First-principles data

According to r2SCAN+rVV10, cubic NdSe(100) on top of cubic BaZrO3(100) (remark: this method failed a lab check: work of separation) has a work of separation W_sep of 1.37 J m⁻².
According to r2SCAN+rVV10, an In(101)/β-YF3-structured YF3(111) stack (remark: this method failed a lab check: a work of adhesion's change between two substrates) has a work of separation W_sep of 0.390 J m⁻², a min(W_sep, 2γ_metal) of 0.386 J m⁻² and a contact angle θ of 105 deg.
At the r2SCAN+rVV10 level, orthorhombic HfGe2(010) on top of hexagonal Zn(0001) shows a work of separation W_sep of 1.96 J m⁻², a minimum atom–atom distance between film and substrate of 2.59 angstrom and a ΔΦ (HfGe2 relative to Zn) of -0.469 eV.
At the r2SCAN+rVV10 level, P6/mmm FeSn(10-10) on I-42d MgGeP2(101) (remark: this method failed a lab check: work of separation) shows a work of separation W_sep of 0.996 J m⁻².
According to r2SCAN+rVV10, orthorhombic Cu3Al(001) on top of hexagonal La(0001) has a work of separation W_sep of 2.67 J m⁻², a minimum atom–atom distance between film and substrate of 2.72 angstrom and a ΔΦ (Cu3Al relative to La) of 1.40 eV.
According to r2SCAN+rVV10, orthorhombic ScAlN2(010) [wurtzite (10-10)] on top of orthorhombic KNbO3(010), lattice match 2 has a work of separation W_sep of 1.34 J m⁻², a minimum atom–atom distance between film and substrate of 1.88 angstrom and a dipole-induced potential shift at the interface of -1.08 eV.
At the r2SCAN+rVV10 level, tetragonal Pt2Si(101) on top of orthorhombic Co2Si(100), lattice match 2 shows a work of separation W_sep of 3.67 J m⁻², a minimum atom–atom distance between film and substrate of 2.16 angstrom and a ΔΦ (Pt2Si relative to Co2Si) of 1.14 eV.
According to r2SCAN+rVV10, cubic Cr(111) on top of trigonal Tm2O2S(0001) (remark: this method failed a lab check: work of separation) has a work of separation W_sep of 1.48 J m⁻².
At the r2SCAN+rVV10 level, cubic ScSb(100) on top of cubic Rh(100), lattice match 2 shows a work of separation W_sep of 3.12 J m⁻², a minimum atom–atom distance between film and substrate of 2.54 angstrom and a ΔΦ (ScSb relative to Rh) of -0.829 eV.
According to r2SCAN+rVV10, hexagonal Al5C3N(0001) on top of hexagonal K3As(10-10), lattice match 2 has a work of separation W_sep of 0.217 J m⁻², a minimum atom–atom distance between film and substrate of 3.17 angstrom and a dipole-induced potential shift at the interface of 0.485 eV.
According to r2SCAN+rVV10, tetragonal Sn(100) on top of orthorhombic HfGe2(021) has a work of separation W_sep of 1.00 J m⁻², a minimum atom–atom distance between film and substrate of 2.76 angstrom and a ΔΦ (Sn relative to HfGe2) of -0.637 eV.
According to r2SCAN+rVV10, tetragonal BaHI(001) on top of cubic BaSnO3(100) has a work of separation W_sep of 0.299 J m⁻², a minimum atom–atom distance between film and substrate of 3.07 angstrom and a dipole-induced potential shift at the interface of -0.166 eV.
According to r2SCAN+rVV10, monoclinic NbTe2(20-1) on top of orthorhombic CrB4(001) has a work of separation W_sep of 1.09 J m⁻², a minimum atom–atom distance between film and substrate of 2.32 angstrom and a ΔΦ (NbTe2 relative to CrB4) of 0.240 eV.
According to r2SCAN+rVV10, tetragonal In(110) on top of orthorhombic NdBO3(101), lattice match 2 (remark: this method failed a lab check: work of separation) has a work of separation W_sep of 0.537 J m⁻².
According to r2SCAN+rVV10, cubic Dy2O3(110) on top of cubic Cs2PbCl6(110) has a work of separation W_sep of 0.373 J m⁻², a minimum atom–atom distance between film and substrate of 2.73 angstrom and a dipole-induced potential shift at the interface of -1.03 eV.
According to r2SCAN+rVV10, tetragonal ZrO2(101) on top of orthorhombic AgCu2PS4(010) has a work of separation W_sep of 0.622 J m⁻², a minimum atom–atom distance between film and substrate of 2.03 angstrom and a dipole-induced potential shift at the interface of -0.257 eV.